Q: What does MACE-MPA-0 (machine-learned potential) give for CuPdIn [C2/m]?
A: The atomic volume is 16 Å³ per atom.